Mn6S4SeTe (space group Cm, #8)
functional: LDA
remark: not the ground state
density of states within about 0.4 eV of the Fermi level: 0.568 states/eV per atom
spin polarisation near the Fermi level: -47.48 %
largest spin moment on one atom: 4.648 μB

Y4Si2SeS (space group R3m)
functional: r2SCAN
density of states within about 0.4 eV of the Fermi level: 0.328 states/eV per atom

Sc4Ni6SiGe (space group P-3m1), +0.8% uniaxial strain along [11-20]
functional: PBEsol
density of states within about 0.4 eV of the Fermi level: 0.623 states/eV per atom
energy relative to the unstrained cell: 0.658 meV/atom
uniaxial stress, positive in tension: 1.855 GPa

Pt2PdFe9 (space group P4/mmm, #123), uniaxial [001] strain of -0.5%
functional: TM
density of states within about 0.4 eV of the Fermi level: 1.024 states/eV per atom
spin polarisation near the Fermi level: -54.85 %
largest spin moment on one atom: 2.700 μB

W2Re2S7Se (space group P3m1, #156), external pressure of 2 GPa
functional: r²SCAN+D3(BJ)
density of states within about 0.4 eV of the Fermi level: 0.452 states/eV per atom

Pd3Ni3GeSi5 (space group P4mm, #99), uniaxial [110] strain of -3.6%, laterally clamped
functional: HSE06
density of states within about 0.4 eV of the Fermi level: 0.224 states/eV per atom
energy relative to the unstrained cell: 17.65 meV/atom
uniaxial stress, positive in tension: -12.59 GPa

InGaAl3O8 (space group Cm)
functional: r2SCAN
remark: doubtful: the average over energy may be far from the value at the Fermi level itself, and can even change the other way
density of states within about 0.4 eV of the Fermi level: 0.414 states/eV per atom

Nb4GaC3 (space group P6_3/mmc, #194)
functional: OFR2
density of states within about 0.4 eV of the Fermi level: 0.318 states/eV per atom

Nb3VTe8 (space group P-6m2)
functional: LDA
density of states within about 0.4 eV of the Fermi level: 0.776 states/eV per atom
largest spin moment on one atom: 0.001 μB

VWO4 (space group Pmc2_1, #26), same cell size and shape as TiVO4
functional: r²SCAN-L
density of states within about 0.4 eV of the Fermi level: 0.375 states/eV per atom
spin polarisation near the Fermi level: 42.64 %
largest spin moment on one atom: 1.708 μB

SrCuMnGe2 (space group F222, #22), I-4m2-type ordering
functional: PBEsol
density of states within about 0.4 eV of the Fermi level: 0.501 states/eV per atom
spin polarisation near the Fermi level: -2.27 %
largest spin moment on one atom: 3.154 μB

Pt3SeS3Te2 (space group P3m1), P3m1 order with 17% unlike pairs
functional: rev-vdW-DF2
density of states within about 0.4 eV of the Fermi level: 0.320 states/eV per atom
energy relative to the P3m1 order with 33% unlike pairs: 0.704 meV/atom

Ba3CaTa4Ir4 (space group I4mm, #107), uniaxial [100] strain of +0.8%
functional: PBEsol
density of states within about 0.4 eV of the Fermi level: 0.841 states/eV per atom
energy relative to the unstrained cell: 0.597 meV/atom
uniaxial stress, positive in tension: 0.879 GPa

Ni3Ag6InSb (space group Cm, #8), uniaxial [010] strain of -0.5%
functional: r2SCAN
density of states within about 0.4 eV of the Fermi level: 0.484 states/eV per atom

Zr4NiPt3Ge4 (space group Pm, #6), uniaxial [010] strain of +3%
functional: PBEsol
density of states within about 0.4 eV of the Fermi level: 0.373 states/eV per atom
energy relative to the unstrained cell: 8.434 meV/atom
uniaxial stress, positive in tension: 5.554 GPa

Zr8Au2GaPd (space group P422)
functional: r2SCAN
density of states within about 0.4 eV of the Fermi level: 1.155 states/eV per atom

Sb5Ga3As8 (space group Pmm2, #25)
functional: r2SCAN
density of states within about 0.4 eV of the Fermi level: 0.367 states/eV per atom

CoNi4Ru2Al4 (space group P3m1), +1.5% shear strain between [11-20] and [1-100]
functional: r2SCAN
density of states within about 0.4 eV of the Fermi level: 0.656 states/eV per atom
spin polarisation near the Fermi level: -28.78 %
largest spin moment on one atom: 1.164 μB

NbMo2O6 (space group P4_2/mnm, #136)
functional: OFR2
density of states within about 0.4 eV of the Fermi level: 0.359 states/eV per atom

Ti4CoNi3Si4 (space group Pm), -4.5% uniaxial strain along [010]
functional: mBEEF
density of states within about 0.4 eV of the Fermi level: 0.555 states/eV per atom

Ag2PdAuSn2 (space group P4/nmm, #129), same cell size and shape as Cu2PdAuSn2
functional: HSE06
density of states within about 0.4 eV of the Fermi level: 0.259 states/eV per atom

MnPbSb2O8 (space group Cmmm, #65)
functional: PBEsol+U
density of states within about 0.4 eV of the Fermi level: 0.185 states/eV per atom
spin polarisation near the Fermi level: 20.91 %
largest spin moment on one atom: 3.883 μB

Hf3Ta2NbN6 (space group P3m1, #156)
functional: r2SCAN
density of states within about 0.4 eV of the Fermi level: 0.275 states/eV per atom

PuTl3 (space group Pm-3m, #221)
functional: PBEsol
density of states within about 0.4 eV of the Fermi level: 1.774 states/eV per atom
largest spin moment on one atom: 5.366 μB

V5B6 (space group Cmmm, #65), +2.4% (001) biaxial strain
functional: r2SCAN
density of states within about 0.4 eV of the Fermi level: 0.374 states/eV per atom
energy relative to the unstrained cell: 20.07 meV/atom
mean in-plane stress, positive in tension: 14.94 GPa

TaPd9Ga2 (space group I4/mmm), I4/mmm order with 56% unlike pairs
functional: PBEsol
density of states within about 0.4 eV of the Fermi level: 0.465 states/eV per atom
energy relative to the P4/mmm order: 4.902 meV/atom

BaCaCu8Sb4 (space group C2/m, #12)
functional: r2SCAN
density of states within about 0.4 eV of the Fermi level: 0.356 states/eV per atom

NbNi2 (space group P6_3/mmc, #194), -3% (0001) biaxial strain
functional: PBEsol
density of states within about 0.4 eV of the Fermi level: 1.294 states/eV per atom
energy relative to the unstrained cell: 33.93 meV/atom
mean in-plane stress, positive in tension: -14.91 GPa

CrRhPtPd (space group P4mm, #99), +3% biaxial strain in (100), no Poisson relaxation
functional: r2SCAN
density of states within about 0.4 eV of the Fermi level: 0.870 states/eV per atom
largest spin moment on one atom: 2.978 μB
energy relative to the unstrained cell: 36.32 meV/atom
mean in-plane stress, positive in tension: 12.55 GPa

FeNi2B (space group Pnma, #62)
functional: PBEsol+SOC
density of states within about 0.4 eV of the Fermi level: 0.797 states/eV per atom
largest spin moment on one atom: 2.276 μB
largest orbital moment on one atom, in size: 0.056 μB

Sc6Zn5In (space group Cmmm, #65)
functional: N12
density of states within about 0.4 eV of the Fermi level: 0.811 states/eV per atom

HfTiZr2O2 (space group Cm)
functional: EV93
density of states within about 0.4 eV of the Fermi level: 0.363 states/eV per atom